Calculated properties

With LDA, we obtain for ScIn3S6 [#148] (remark: doubtful: it includes the strain energy of another functional's geometry) an energy relative to the ordered R3 structure of -11.18 meV/atom.

Calculations on Cd2SiGeO6 [R-3] (R-3 order with 100% unlike pairs) with PBEsol yield an energy relative to the ordered R3 structure of 0.643 meV/atom.

With HSE06, we obtain for TiZrSnS6 [#148] (R-3 order with 100% unlike pairs) (remark: doubtful: it includes the strain energy of another functional's geometry) an energy relative to the ordered R3 structure of -0.069 meV/atom.

With MACE-MPA-0 (machine-learned potential), we obtain for Li2SiWO6 [#148] (R-3 order with 0% unlike pairs) an energy relative to the ordered R3 structure of 152.6 meV/atom.